Simulation summary

r²SCAN gives CsRbSrS2O8 [R3m] (on the lattice of CsRbSrSe2O8) a mean distance to the nearest neighbour of 1.778 Å and a mean distance from the S site to its 4 nearest neighbours of 1.488 Å.

r²SCAN predicts that Sr₂Cu₂CdO₂S₂ [I4/mmm] (fixed Sr₂Cu₂ZnO₂S₂ cell) has a mean distance to the nearest neighbour of 2.308 Å and a mean distance from the Cd site to its 4 nearest neighbours of 1.995 Å.

r²SCAN gives Mg₂Cd [C2/c] (fixed Mg₂Rh cell) a mean distance to the nearest neighbour of 2.759 Å and a mean distance from the Cd site to its 10 nearest neighbours of 2.800 Å.

r²SCAN gives In₃BP₄ [P4̄m2] (fixed Ga₃BP₄ cell) a mean distance to the nearest neighbour of 2.232 Å and a mean distance from the In site to its 4 nearest neighbours of 2.360 Å.

HSE predicts that RbTlCuAuI₄ [C2] (under uniaxial strain of +1% in the [100] direction, other dimensions fixed) has a mean distance to the nearest neighbour of 2.791 Å, a shortest distance from Cu to its first shell of neighbours of 2.460 Å and a longest distance from Cu to its first shell of neighbours of 2.827 Å.

r²SCAN gives SrCuO₂ [P4/mmm] (fixed CaCuO₂ cell) a mean distance to the nearest neighbour of 2.059 Å and a mean distance from the Sr site to its 8 nearest neighbours of 2.485 Å.

r2SCAN+rVV10 predicts that GeS [P3m1] (+2% (0001) biaxial strain, out-of-plane dimension fixed) has a mean distance to the nearest neighbour of 2.435 Å, a shortest distance from Ge to its first shell of neighbours of 2.435 Å and a longest distance from Ge to its first shell of neighbours of 2.435 Å.

r²SCAN predicts that FeIr₂Cd₃ [P4/mmm] (fixed FeIr₂Al₃ cell) has a mean distance to the nearest neighbour of 2.531 Å and a mean distance from the Cd site to its first shell of neighbours of 2.674 Å.

r²SCAN predicts that Cs₄Cu₄Te₃Se [Cm] (under uniaxial strain of -4.5% in the [100] direction, other dimensions fixed) has a mean distance to the nearest neighbour of 2.826 Å, a shortest distance from Se to its first shell of neighbours of 2.268 Å and a longest distance from Se to its first shell of neighbours of 2.268 Å.

GGA-PBEsol predicts that NiTi [P2₁/m] (under uniaxial strain of +2% in the [100] direction, other dimensions fixed) has a mean distance to the nearest neighbour of 2.526 Å, a shortest distance from Ni to its first shell of neighbours of 2.526 Å and a longest distance from Ni to its first shell of neighbours of 2.941 Å.

r²SCAN gives Ba₂MnZn₂As₂O₂ [I4/mmm] (+1% (001) biaxial strain, out-of-plane dimension fixed) a mean distance to the nearest neighbour of 2.475 Å, a shortest distance from Mn to its first shell of neighbours of 2.132 Å and a longest distance from Mn to its first shell of neighbours of 2.132 Å.

r2SCAN+D3(BJ) predicts that tetradymite-type Sb₂SeTe₂ (+6.75% [11̄00]/[0001] shear strain) has a mean distance to the nearest neighbour of 2.975 Å, a shortest distance from Sb to its first shell of neighbours of 2.969 Å and a longest distance from Sb to its first shell of neighbours of 3.002 Å.

GGA-PBEsol gives MnPbF₆ [P1̄] (fixed MnSnF₆ cell) a mean distance to the nearest neighbour of 1.889 Å and a mean distance from the Pb site to its 6 nearest neighbours of 2.446 Å.

r²SCAN predicts that BaPtH₄ [Immm] has a mean distance to the nearest neighbour of 1.839 Å, a lattice constant a of 4.560 Å, a lattice constant b of 5.033 Å, a lattice constant c of 7.415 Å and a mean distance from the Ba site to its 12 nearest neighbours of 2.861 Å.

GGA-PBEsol gives Sr2Cu3Ge [R-3m] (on the lattice of Sr2Pd3Ge) a mean distance to the nearest neighbour of 2.805 Å and a mean distance from the Cu site to its 12 nearest neighbours of 2.997 Å.

r²SCAN gives Hf₂GaC [R3̄m] (fixed Ti₂GaC cell) a mean distance to the nearest neighbour of 2.312 Å and a mean distance from the Hf site to its 3 nearest neighbours of 2.174 Å.